First-principles data

formula & symmetry & case & method & remark & result \\
\hline
SnSiO$_{4}$ & No. 65 & +1% biaxial strain in the (001) plane & PBE+D3 & - & calculated lowest direct band-gap energy E$_{dir}$ 1.483 eV \\
Ca$_{2}$FeNbO$_{6}$ & No. 123 & - & DFT-PBEsol & - & atomic volume 11.6 Å³/atom \\
K$_{4}$PtPd & No. 166 & - & DFT (r2SCAN) & - & calculated lowest direct band-gap energy E$_{dir}$ 1.045 eV \\
carbon & - & 2D sheet & DFT-PBEsol & - & mean 2D Young's modulus 345.4 N/m \\
AuTeI & P21/c & - & r2SCAN+D3(BJ) & doubtful & hole effective mass m$_{h}$* harmonically averaged over directions 1.518 m₀ \\
FeCoNi2B4 & Pmm2 & Pmm2 order with 40% unlike pairs & DFT (LDA) & doubtful: it includes the strain energy of another functional's geometry & energy difference ΔE with respect to the Pmm2 arrangement having 60% dissimilar-atom pairs -2.996 meV per atom \\
Ga$_{2}$TeSe & No. 160 & -1.5% biaxial strain in the (0001) plane, other dimensions held & MACE-MPA-0+D3(BJ) (machine-learned potential) & - & strain energy 3.678 meV per atom; average in-plane normal stress (+ tensile, − compressive) -1.506 GPa \\
MgZn$_{7}$O$_{8}$ & No. 6 & -1.5% uniaxial strain along [001] & hybrid DFT (HSE06) & - & calculated lowest direct band-gap energy E$_{dir}$ 2.673 eV \\
Ba2ZrSnO6 & P4/mmm & +1% biaxial strain in the (001) plane, other dimensions held & rSCAN & - & hole effective mass m$_{h}$* harmonically averaged over directions 1.276 m₀ \\
ZrTiC2 & Pmmn & - & DFT-PBE & doubtful: it includes the strain energy of another functional's geometry & formation enthalpy -0.84 eV/atom \\
HfZr2GeO8 & P-4m2 & at 10 GPa & GLLB-SC & doubtful & hole effective mass m$_{h}$* harmonically averaged over directions 1.603 m₀ \\
SiGe & P3m1 & - & PET-OMAD-S (machine-learned potential) & - & lowest ω$_{opt}$(Γ) (< 0 if imaginary) 59.75 cm^-1 \\